1. gas-phase dissociation InMe(PH3) → In(PH3) + CH3: PBE0-D3(BJ)//ωB97X-D3(BJ) (remark: not checked against measurements) 0 K bond dissociation energy 2.15 eV
2. reaction C<sub>2</sub>F<sub>5</sub>(g) → CF<sub>3</sub>CF(g) + F(g), parent molecule: pentafluoroethyl radical: B2GP-PLYP-D3(BJ)//ωB97X-D3(BJ) (remark: not checked against measurements) 0 K bond dissociation energy 4.82 eV
3. the gas-phase dissociation Y(SH)3 → Y(SH)2 + SH: ωB97M-V//ωB97X-D3(BJ) (remark: not checked against measurements) 0 K bond dissociation energy 4.14 eV
4. vapor-phase La(SiH<sub>3</sub>)<sub>3</sub> splitting into neutral La(SiH<sub>3</sub>)<sub>2</sub> and SiH<sub>3</sub> fragments: r²SCAN-D4//ωB97X-D3(BJ) (remark: not checked against measurements) 0 K bond dissociation energy 2.16 eV